At the binary-encounter-Bethe (BEB) theory on G0W0 levels//ωB97X-D3(BJ) level, gaseous BMe2(OEt) (name: ethoxydimethylborane) (remark: this method missed its lab check) shows a peak total electron-impact ionization cross section of 15.8 Å². At the rev-vdW-DF2 level, the band of the symmetric C-H stretch of CH3 bonded to Si (3 modes per cell) at the reacting site after the step SiMe3(NMe2) → SiMe3* + NMe2* on bare hexagonal La2O3(0001) (simulation cell of 1.2 nm²) (remark: such values missed their lab check in r2SCAN+rVV10; the product may have lower forms) shows a harmonic wavenumber (intensity-weighted mean) of 2903 cm-1. At the r²SCAN level, interfacial Mn at coincident Mo(110)/Ru(0001) (lowest-energy site, 1 solute atom per 1.05 nm², 15:16 coincidence of surface unit cells, 24.7° in-plane rotation, Ru strained by 3% and 0.9%) (remark: an idealized interface, with no sites tried inside the Ru) shows a shortest Mn-Ru distance from the solute of 2.47 Å, a shortest Mn-Mo distance from the solute of 2.64 Å, a Bader charge of the Mn solute of 0.32 e, a Hirshfeld magnetic moment of the Mn solute of 3.38 μB and a Voronoi volume of the Mn solute of 15.9 Å³. According to optB88-vdW//rev-vdW-DF2, Al(CH3)2Cl adsorbed on Al/Rh-terminated RhAl(110) precovered with 3.0 PF3 per nm² (1.01 nm² cell) (remark: the same calculation in rev-vdW-DF2 missed its lab check on clean surfaces) has an adsorption energy (negative if bound) of -1.40 eV and a change in adsorption energy from the clean surface (positive if weaker) of 0.17 eV. According to transition-state theory with Eckart tunneling on PW6B95-D3(BJ)//ωB97X-D3(BJ), the gas-phase abstraction Ru(Me-amd)2(CO)2 + OH → Ru(CH3NC(CH2)NCH3)(Me-amd)(CO)2 + H2O (Me-amd: N,N'-dimethylacetamidinate) (remark: not checked against measurements) has a log10 of the rate constant in cm³ molecule⁻¹ s⁻¹ (100 °C, high-pressure limit) of -12.1, a log10 of the rate constant in cm³ molecule⁻¹ s⁻¹ (200 °C, high-pressure limit) of -12.3, a log10 of the rate constant in cm³ molecule⁻¹ s⁻¹ (300 °C, high-pressure limit) of -12.4 and a log10 of the rate constant in cm³ molecule⁻¹ s⁻¹ (400 °C, high-pressure limit) of -12.4. At the r2SCAN+rVV10 level, the etch step (*Si)2SiI2 → the surface without it + SiI2(g) (SiI2 leaving; once the site has reacted with 1 HI) on Si(111), with one H on each top Si atom (1.15 nm² cell) (remark: the saddle may be that of another motion; so low a frequency is only rough) shows a lower bound on the transition state's imaginary frequency of 28 cm-1. At the r²SCAN level, the recoil ejection of Ti from the surface of initially bare TiN(100), then modified (added O: 8.4 per nm²) (kick along the outward normal to the Ti atom, which has 1 Ti-N and 4 Ti-O bonds to the surface and lies 0.25 Å below the highest atom, 0.71 nm² cell at 0 K) (remark: not checked against measurements; the free atom's calculated spin isn't the real one's) shows a frozen-atom removal energy (to take neutral Ti far away with every atom frozen) of 18.31 eV. According to r2SCAN+rVV10, a single chlorine atom on the (0001) face of osmium (remark: this method missed its lab check on barriers) has a hopping diffusion barrier in the easiest direction of 0.201 eV. According to r²SCAN, an Ir interstitial (Ir_i) in Ti (#194) has a magnetic moment of Ir of 0 μB, a relaxation volume of 16.1 Å³ and a shortest Ir-Ti distance of 2.35 Å. According to RPBE on r2SCAN+rVV10 geometries, single Nb atom on free-standing monolayer 1H-WSe2 with one Se of the top layer substituted by O (remark: not checked against measurements; the highest hop lies on one face, not in the crossing; assumes that the spin changes freely; at its deepest site the atom has taken the place of one W, which it pushed off; a lower state that displaces an atom of the sheet isn't counted) has a barrier to pass through the sheet from its deepest site of 1.57 eV. At the harmonic transition-state theory on r2SCAN+rVV10//rev-vdW-DF2 level, the cleavage of adsorbed SiH4 to adsorbed SiH3 plus adsorbed H on Ru/Si-terminated CsCl-type RuSi(110) precovered to 3.1 PF3 per nm² (A = 0.97 nm²) (remark: the same calculation in rev-vdW-DF2 missed its lab check on clean surfaces' barriers) shows a log10 of the forward rate constant in s⁻¹ (200 °C) of 10.5, a log10 of the forward rate constant in s⁻¹ (300 °C) of 11.0, a log10 of the forward rate constant in s⁻¹ (400 °C) of 11.3, a log10 of the backward rate constant in s⁻¹ (300 °C, per site at unit coverages) of 8.7 and a log10 of the reaction probability per collision from the gas (300 °C, if the layer doesn't block it) of 0.0. At the HSE06 ΔSCF on r2SCAN+rVV10 geometries level, a Ta atom (in Cl4Ta; bonded to 4 Cl, and to 2 N of the surface) of reacted TaCl5 (split into Cl4Ta (on Al and N) and Cl (on Al)) on bare, unpassivated (10-10) AlN (coverage 1.08 × 10¹⁴ cm⁻²) (remark: its lab check passed, but had no case like this; its calibration, in a metal, may not carry over; other products may be lower; less sure for a transition metal in a compound) shows a core-level Ta 4f7/2 binding energy (from the vacuum level of the adsorbate-free surface, calibrated to one measured line) of 30.77 eV. According to TASK, an O vacancy near the interface of orthorhombic Hf0.5Zr0.5O2(100) on amorphous Al2O3 (1.0 Å into the amorphous Al2O3 from interface 2, at a site bonded to 2 Al + 1 Zr) (remark: one site in one model; a lower structure may be missing; the same calculation in HSE06 missed its lab check) has a transition level above valence band of orthorhombic Hf0.5Zr0.5O2 (+2/+1) of 2.96 eV. At the ωB97M-V//ωB97X-D3(BJ) level, the product complex for the gas-phase protonolysis reaction Ir(CH3O)2F4 + CH3OH → Ir(CH3O)3F3 + HF (spin multiplicity 4) (remark: not checked against measurements; strong spin-orbit coupling is left out) shows an enthalpy at 298 K relative to the separated reactants of -63.7 kJ/mol. At the HSE06 level, As on N's site next to Fe on Ga's site in wurtzite GaN (P63mc) (charge 0, spin 5/2, about C3v symmetry, nucleus: Fe with 3 N at 1.95 Å and 1 As at 2.30 Å, part of the defect and with the most spin) (remark: transition-metal guests' couplings missed their lab check; the orbital term is left out, and may be large) shows an isotropic ⁵⁷Fe hyperfine coupling a of -13.1 MHz and an axial ⁵⁷Fe hyperfine coupling b (A∥ = a + 2b) of -0.59 MHz. At the r2SCAN ΔSCF on r2SCAN+rVV10 geometries level, an O atom (bonded to 3 Cu of the surface) of the adsorbed product of the step MoO2Cl2 → MoOCl2* + O* on bare Cu(111) slab (coverage 1.14 × 10¹⁴ cm⁻²) (remark: its lab check passed, but had no case like this; not fully relaxed in its magnetic state; the product may have lower forms) shows a core-level O 1s binding energy (from the Fermi level, calibrated to one measured line) of 528.71 eV. According to r2SCAN on HSE06 geometries, the Y-Sc pair (YHf–ScHf) in ordered Hf0.5Zr0.5O2 (#7) (polar orthorhombic phase, Hf and Zr in alternate (001) planes, charge -1, spin 1/2, about C1 symmetry, nucleus: O with 1 Hf at 2.08 Å, 1 Sc at 2.19 Å, 1 Zr at 2.22 Å and 1 O at 2.33 Å, 2.33 Å from the atom with the most spin) (remark: this charge is never the stable one) has a quadrupole coupling eQVzz/h of ¹⁷O of -5.79 MHz and a net spin on the atom (in its Voronoi cell) of 0.398 electrons. According to one-shot HSE06 on r2SCAN+rVV10 orbitals and geometries, a freestanding (001)-oriented ZrO2 thin film 6 cation layers thick, cut from the ferroelectric orthorhombic Pca2_1 phase (uncapped clean surfaces, c-axis polar, sides named for the polarization inherited from the bulk on cutting) (remark: not checked against measurements; the film left that phase as it relaxed, and what it became depends on the search) has an excess energy per surface area (mean of both faces, relative to the crystal) of 1.276 J/m² and an energy relative to the bulk monoclinic (P21/c) phase of 416.8 meV per cation. According to r²SCAN, an O atom (bonded to 2 Ga and 1 Zn; 2.04 Å from the defect) at an O vacancy (charge +2; the missing O was bonded to 2 Ga and 1 Zn; nearest metals Ga at 2.0 Å, Ga at 2.1 Å, Zn at 2.1 Å, Ga at 2.2 Å and Ga at 3.2 Å) in a-GaZnO (Ga:Zn = 1:1) (remark: not checked against measurements; a learned potential made the glass; includes a lasting rearrangement of the glass; without the cell's charged background, about 0.2 eV higher per unit of positive charge; with the core hole its sign may differ) has an initial-state O 1s binding-energy shift (relative to its element's mean in the defect-free film) of 0.42 eV and an initial-state O 1s binding-energy shift (relative to the same atom without the defect) of 0.74 eV. According to HISS, N_O defect near the interface between amorphous HfO2 and the amorphous InGa3Zn2O8 beneath it (mixed Ga/In coordination (2 Ga, 1 In), 6.4 Å inside a-InGa3Zn2O8 from interface 1) (remark: one site in one model; the same calculation in HSE06 missed its lab check) has an effective correlation energy U (charge 0) of 0.32 eV. According to harmonic transition-state theory on optB88-vdW//rev-vdW-DF2, H elimination from Mo(N(CH3)2)4* to Mo(CH3NCH2)(N(CH3)2)3* + H* on the CO-covered (6.6 per nm²) (321) face of molybdenum (A = 1.67 nm²) (remark: the same calculation in rev-vdW-DF2 missed its lab check on clean surfaces' barriers; the layer rearranges into a higher form than its reference, and a lower one may exist; may be too fast, as any rise to the separated fragments isn't counted) has a log10 of the forward rate constant in s⁻¹ (200 °C) of 7.3, a log10 of the forward rate constant in s⁻¹ (300 °C) of 8.3 and a log10 of the forward rate constant in s⁻¹ (400 °C) of 9.0. At the binary-encounter-Bethe (BEB) theory on G0W0 levels//ωB97X-D3(BJ) level, gaseous SeH(OEt) (name: ethoxohydridoselenium) (remark: not checked against measurements) shows an electron energy at the peak of the ionization cross section of 72 eV. According to r2SCAN ΔSCF on r2SCAN+rVV10 geometries, a surface Ta atom (bonded to 10 Ta, and to C and O of the adsorbate; 0.1 Å above the adsorbate-free surface's top heavy atom; one of 3 alike) beside reacted CO2 (split into CO (on Ta) and O (on Ta)) on bare Ta(110) slab (coverage 0.81 × 10¹⁴ cm⁻²) (remark: other products may be lower) has a core-level Ta 4f7/2 binding energy (from the Fermi level, calibrated to one measured line) of 22.25 eV, a core-level Ta 4f7/2 binding-energy shift (relative to the substrate's own line) of 0.69 eV, an initial-state part of the Ta 4f7/2 shift (relative to the substrate's own line) of 0.74 eV and a final-state (screening) part of the Ta 4f7/2 shift (relative to the substrate's own line) of -0.05 eV. According to harmonic transition-state theory on optB88-vdW//rev-vdW-DF2, Si3H8* → SiH3SiH2SiH2* + H* on Si-terminated Mo3Si(110) with 8.9 Si/nm² preadsorbed (A = 1.35 nm²) (remark: the same calculation in rev-vdW-DF2 missed its lab check on clean surfaces' barriers) has a log10 of the forward rate constant in s⁻¹ (200 °C) of 5.8, a log10 of the forward rate constant in s⁻¹ (300 °C) of 6.7, a log10 of the forward rate constant in s⁻¹ (400 °C) of 7.4, a log10 of the backward rate constant in s⁻¹ (300 °C, per site at unit coverages) of 2.5 and a log10 of the reaction probability per collision from the gas (300 °C) of -3.6.